DFT results

Rh₇Ir₄Pt (space group P1̄, triclinic)
functional: r2SCAN
4d-projected electron count per Rh site in the occupied bands: 8.1
Rh 4d-band center vs. EF (occupied states): -3.22 eV
5d-projected electron count per Ir site in the occupied bands: 7.8
Ir 5d-band center vs. EF (occupied states): -3.77 eV
5d-projected electron count per Pt site in the occupied bands: 8.8
Pt 5d-band center vs. EF (occupied states): -4.08 eV

Cs4KAu5 (space group P4/mmm)
functional: r2SCAN
5p-projected electron count per Cs site in the occupied bands: 6.0
DOS-weighted average of E − E_VBM over occupied Cs 5p states: -9.12 eV
3p-projected electron count per K site in the occupied bands: 6.0
DOS-weighted average of E − E_VBM over occupied K 3p states: -14.21 eV
5d-projected electron count per Au site in the occupied bands: 9.9
DOS-weighted average of E − E_VBM over occupied Au 5d states: -2.70 eV

La₅Se₅S₂ (space group C2/m, monoclinic)
functional: r2SCAN+rVV10
5d-projected electron count per La site in the occupied bands: 1.8
4f-projected electron count per La site in the occupied bands: 0.2
La 4f-band center vs. EF (occupied states): -3.19 eV
4p-projected electron count per Se site in the occupied bands: 4.6
Se 4p-band center vs. EF (occupied states): -3.74 eV
3p-projected electron count per S site in the occupied bands: 4.6

C₁₆H₈Br₂F₄N₂ (space group P1̄, triclinic)
functional: r2SCAN+rVV10
2p-projected electron count per C site in the occupied bands: 2.6
DOS-weighted average of E − E_VBM over occupied C 2p states: -5.01 eV
1s-projected electron count per H site in the occupied bands: 0.7
DOS-weighted average of E − E_VBM over occupied H 1s states: -5.68 eV
2p-projected electron count per N site in the occupied bands: 3.6
DOS-weighted average of E − E_VBM over occupied N 2p states: -3.21 eV

Cr2(PO4)Br (space group P21/c)
functional: r2SCAN+U
3d-projected electron count per Cr site in the occupied bands: 4.4
DOS-weighted average of E − E_VBM over occupied Cr 3d states: -1.71 eV
3p-projected electron count per P site in the occupied bands: 1.0
DOS-weighted average of E − E_VBM over occupied P 3p states: -7.71 eV
2p-projected electron count per O site in the occupied bands: 5.1
DOS-weighted average of E − E_VBM over occupied O 2p states: -5.51 eV

VMn₂Ni₉ (space group P4/mmm, tetragonal)
functional: r2SCAN
3d-projected electron count per V site in the occupied bands: 4.0
V 3d-band center vs. EF (occupied states): -2.75 eV
3d-projected electron count per Mn site in the occupied bands: 5.7
Mn 3d-band center vs. EF (occupied states): -2.65 eV
3d-projected electron count per Ni site in the occupied bands: 8.8
Ni 3d-band center vs. EF (occupied states): -2.26 eV

TaNbCrMn (space group P4mm, tetragonal)
functional: r2SCAN
3d-projected electron count per Mn site in the occupied bands: 5.9
Mn 3d-band center vs. EF (occupied states): -1.71 eV

ZrW₄O₁₂ (space group I4/mmm, tetragonal)
functional: r2SCAN+U
4d-projected electron count per Zr site in the occupied bands: 1.7
DOS-weighted average of E − E_VBM over occupied Zr 4d states: -5.29 eV
5d-projected electron count per W site in the occupied bands: 3.2
DOS-weighted average of E − E_VBM over occupied W 5d states: -5.14 eV
2p-projected electron count per O site in the occupied bands: 4.9
DOS-weighted average of E − E_VBM over occupied O 2p states: -4.56 eV

antiperovskite La₃InC
functional: r2SCAN
5d-projected electron count per La site in the occupied bands: 1.9
4f-projected electron count per La site in the occupied bands: 0.2
La 4f-band center vs. EF (occupied states): -1.12 eV
5s-projected electron count per In site in the occupied bands: 1.3
In 5s-band center vs. EF (occupied states): -4.82 eV
5p-projected electron count per In site in the occupied bands: 2.4

ScAlV2O6 (space group P1)
functional: r2SCAN+U
3d-projected electron count per Sc site in the occupied bands: 1.2
DOS-weighted average of E − E_VBM over occupied Sc 3d states: -4.77 eV
3p-projected electron count per Al site in the occupied bands: 0.6
DOS-weighted average of E − E_VBM over occupied Al 3p states: -5.80 eV
3d-projected electron count per V site in the occupied bands: 3.1
DOS-weighted average of E − E_VBM over occupied V 3d states: -2.47 eV

Y₄FeGa₆Ge₆ (space group Im3̄m, cubic)
functional: r2SCAN
4d-projected electron count per Y site in the occupied bands: 2.3
Y 4d-band center vs. EF (occupied states): -3.22 eV
3d-projected electron count per Fe site in the occupied bands: 6.8
Fe 3d-band center vs. EF (occupied states): -2.59 eV
4s-projected electron count per Ga site in the occupied bands: 1.1
Ga 4s-band center vs. EF (occupied states): -6.21 eV

Fr2TlCrF6 (space group Fm-3m)
functional: r2SCAN+U
2p-projected electron count per F site in the occupied bands: 5.7
DOS-weighted average of E − E_VBM over occupied F 2p states: -3.29 eV

C2H7N5O4 (space group P21/c)
functional: r2SCAN+rVV10
2p-projected electron count per N site in the occupied bands: 3.3
DOS-weighted average of E − E_VBM over occupied N 2p states: -5.70 eV

AlCl₃·6H₂O (space group R3̄c, rhombohedral)
functional: r2SCAN+rVV10
3p-projected electron count per Al site in the occupied bands: 0.7
DOS-weighted average of E − E_VBM over occupied Al 3p states: -5.71 eV
2p-projected electron count per O site in the occupied bands: 5.0
DOS-weighted average of E − E_VBM over occupied O 2p states: -4.88 eV
1s-projected electron count per H site in the occupied bands: 0.4
DOS-weighted average of E − E_VBM over occupied H 1s states: -7.28 eV

Ba₆IrAg₂ (space group P2₁/c, monoclinic)
functional: r2SCAN
5p-projected electron count per Ba site in the occupied bands: 6.0
Ba 5p-band center vs. EF (occupied states): -14.36 eV
5d-projected electron count per Ir site in the occupied bands: 8.9
Ir 5d-band center vs. EF (occupied states): -2.14 eV
4d-projected electron count per Ag site in the occupied bands: 9.9
Ag 4d-band center vs. EF (occupied states): -4.84 eV

CaBi₂O₃(TeO₃) (space group R3, rhombohedral)
functional: r2SCAN
6s-projected electron count per Bi site in the occupied bands: 1.7
DOS-weighted average of E − E_VBM over occupied Bi 6s states: -8.80 eV
6p-projected electron count per Bi site in the occupied bands: 1.4
DOS-weighted average of E − E_VBM over occupied Bi 6p states: -4.02 eV
5s-projected electron count per Te site in the occupied bands: 1.4
DOS-weighted average of E − E_VBM over occupied Te 5s states: -8.99 eV

Gd(NO₃)(OH)₂ (space group P2₁, monoclinic)
functional: r2SCAN+rVV10
5d-projected electron count per Gd site in the occupied bands: 1.1
DOS-weighted average of E − E_VBM over occupied Gd 5d states: -2.70 eV
4f-projected electron count per Gd site in the occupied bands: 7.1
DOS-weighted average of E − E_VBM over occupied Gd 4f states: -1.95 eV
2p-projected electron count per N site in the occupied bands: 1.8
DOS-weighted average of E − E_VBM over occupied N 2p states: -7.66 eV

CsAuAmSe₃ (space group Cmcm, orthorhombic)
functional: r2SCAN+rVV10
5p-projected electron count per Cs site in the occupied bands: 6.0
Cs 5p-band center vs. EF (occupied states): -8.37 eV
5d-projected electron count per Au site in the occupied bands: 9.5
Au 5d-band center vs. EF (occupied states): -3.91 eV
6d-projected electron count per Am site in the occupied bands: 2.3
5f-projected electron count per Am site in the occupied bands: 6.4

ZrCoNi (space group Imma)
functional: r2SCAN
4d-projected electron count per Zr site in the occupied bands: 3.2
Zr 4d-band center vs. EF (occupied states): -2.59 eV
3d-projected electron count per Co site in the occupied bands: 7.8
Co 3d-band center vs. EF (occupied states): -2.43 eV
3d-projected electron count per Ni site in the occupied bands: 8.8
Ni 3d-band center vs. EF (occupied states): -2.31 eV

Cs₂MnRhS₄ (space group C2/c, monoclinic)
functional: r2SCAN+rVV10
3p-projected electron count per S site in the occupied bands: 4.7
DOS-weighted average of E − E_VBM over occupied S 3p states: -3.20 eV

Ba₂Pd₆GaSn (space group C2/m, monoclinic)
functional: r2SCAN
5p-projected electron count per Ba site in the occupied bands: 6.0
Ba 5p-band center vs. EF (occupied states): -13.60 eV
4d-projected electron count per Pd site in the occupied bands: 9.5
Pd 4d-band center vs. EF (occupied states): -2.79 eV
4s-projected electron count per Ga site in the occupied bands: 1.3
Ga 4s-band center vs. EF (occupied states): -6.77 eV

RbCoC₄O₄ (space group C2/c, monoclinic)
functional: r2SCAN
4p-projected electron count per Rb site in the occupied bands: 6.0
DOS-weighted average of E − E_VBM over occupied Rb 4p states: -10.29 eV
3d-projected electron count per Co site in the occupied bands: 7.8
DOS-weighted average of E − E_VBM over occupied Co 3d states: -1.65 eV
2p-projected electron count per C site in the occupied bands: 2.3
DOS-weighted average of E − E_VBM over occupied C 2p states: -5.29 eV

Ba₂Ag₄AuZn₃ (space group P4̄m2, tetragonal)
functional: r2SCAN
5p-projected electron count per Ba site in the occupied bands: 6.0
Ba 5p-band center vs. EF (occupied states): -13.92 eV
4d-projected electron count per Ag site in the occupied bands: 9.9
Ag 4d-band center vs. EF (occupied states): -5.04 eV
5d-projected electron count per Au site in the occupied bands: 9.8
Au 5d-band center vs. EF (occupied states): -4.37 eV

Pr₂Zn₃Ge₆ (space group Cmcm, orthorhombic)
functional: r2SCAN
4p-projected electron count per Ge site in the occupied bands: 3.0
Ge 4p-band center vs. EF (occupied states): -3.34 eV

BaAg₃F₁₂ (space group R3̄c, rhombohedral)
functional: r2SCAN
4d-projected electron count per Ag site in the occupied bands: 8.8
Ag 4d-band center vs. EF (occupied states): -3.16 eV
5p-projected electron count per Ba site in the occupied bands: 6.0
Ba 5p-band center vs. EF (occupied states): -8.77 eV
2p-projected electron count per F site in the occupied bands: 5.5
F 2p-band center vs. EF (occupied states): -1.91 eV

Ta₆RhPd (space group Pm3̄, cubic)
functional: r2SCAN
5d-projected electron count per Ta site in the occupied bands: 4.0
Ta 5d-band center vs. EF (occupied states): -2.44 eV
4d-projected electron count per Rh site in the occupied bands: 8.1
Rh 4d-band center vs. EF (occupied states): -3.41 eV
4d-projected electron count per Pd site in the occupied bands: 9.0
Pd 4d-band center vs. EF (occupied states): -4.33 eV

Zr₂₀Si₁₃ (space group P2/m, monoclinic)
functional: r2SCAN
4d-projected electron count per Zr site in the occupied bands: 3.1
Zr 4d-band center vs. EF (occupied states): -1.87 eV
3p-projected electron count per Si site in the occupied bands: 3.0
Si 3p-band center vs. EF (occupied states): -2.65 eV

Ti2VO2(PO4)2 (space group P21/c)
functional: r2SCAN+U
2p-projected electron count per O site in the occupied bands: 5.0
DOS-weighted average of E − E_VBM over occupied O 2p states: -5.54 eV

Na₂AgAs (space group Cmcm, orthorhombic)
functional: r2SCAN
4d-projected electron count per Ag site in the occupied bands: 9.8
DOS-weighted average of E − E_VBM over occupied Ag 4d states: -4.38 eV
4s-projected electron count per As site in the occupied bands: 1.8
DOS-weighted average of E − E_VBM over occupied As 4s states: -9.98 eV
4p-projected electron count per As site in the occupied bands: 4.5
DOS-weighted average of E − E_VBM over occupied As 4p states: -1.46 eV

Fe₅Co₂ (space group I4/mmm, tetragonal)
functional: r2SCAN
3d-projected electron count per Fe site in the occupied bands: 6.7
Fe 3d-band center vs. EF (occupied states): -2.73 eV
3d-projected electron count per Co site in the occupied bands: 7.8
Co 3d-band center vs. EF (occupied states): -2.72 eV

stannite-type Cu₂FeGeS₄
functional: r2SCAN
4p-projected electron count per Ge site in the occupied bands: 2.2
3p-projected electron count per S site in the occupied bands: 4.8
DOS-weighted average of E − E_VBM over occupied S 3p states: -4.25 eV

Sr₃PdGa₃Ge₂ (space group P6̄2m, hexagonal)
functional: r2SCAN
4s-projected electron count per Ge site in the occupied bands: 1.6
Ge 4s-band center vs. EF (occupied states): -7.88 eV
4p-projected electron count per Ge site in the occupied bands: 3.4
Ge 4p-band center vs. EF (occupied states): -1.64 eV